Calculated properties

Task: estimate the DFT-r2SCAN result for Cu₃AgCd₂Si₂Te₈ [C2, no. 5].
Answer: energy of formation -0.23 eV per atom

Q: What does DFT-r2SCAN give for FeCu₈ [I4/mmm, no. 139] (remark: not the ground state)?
A: The energy of formation is 0.08 eV per atom.

Q: What does DFT-HSE06 give for Ca₂ZrSnPN₃ [Pm, no. 6] (remark: doubtful: it includes the strain energy of another functional's geometry)?
A: The energy of formation is -0.80 eV per atom.

Task: estimate the BLYP result for Zr5GaSn2 [I4/mcm] (remark: doubtful: it includes the strain energy of another functional's geometry).
Answer: energy of formation -0.40 eV per atom

Task: estimate the MACE-MPA-0 (machine-learned potential) result for a nanosheet of MnS₂ (manganese disulfide) [P6₃mc, no. 186] (1 monolayer) (remark: doubtful: it includes the strain energy of another functional's geometry).
Answer: energy of formation -0.59 eV per atom

Q: What does SevenNet-0 (machine-learned potential) give for MgIn₆Sn₂ [P3̄m1, no. 164] (remark: doubtful: it relaxed to a cell whose proportions differ from the given one's by over 8%)?
A: The energy of formation is -0.01 eV per atom.

Task: estimate the r2SCAN+rVV10 result for Ti₂TaCo₃ [P4/mmm, no. 123].
Answer: energy of formation -0.21 eV per atom

Q: What does DFT-r2SCAN give for Cs₂AlH₅ [P4/mmm, no. 123]?
A: The energy of formation is -0.32 eV per atom.